DFT results

| crystal | symmetry | system | method | remark | E(α = 1 μm⁻¹) [eV] |
|---|---|---|---|---|---|
| CuZnW2O8 | P-1 | - | r²SCAN+U with independent particles and r²SCAN+U's gap, where absorption reaches 1 per μm | 0.32 eV above the gap | 1.40 |
| Ca3AgHf3F20 | P6_3/m | gap: HSE06, wavelength: 589, thickness: 500 | r²SCAN with independent particles and HSE06's gap, where absorption reaches 1 per μm | - | 2.86 |
| TiGe2O6 | P4_2/mnm | gap: own, wavelength: 589, thickness: 500 | r²SCAN with independent particles and r²SCANh's gap, where absorption reaches 1 per μm | 1.28 eV above the gap | 4.21 |
| MoTe2 (molybdenum ditelluride) | P6_3/mmc | - | r²SCAN with independent particles and HSE06's gap, where absorption reaches 1 per μm | by direct transitions alone, 0.59 eV above the indirect gap | 1.48 |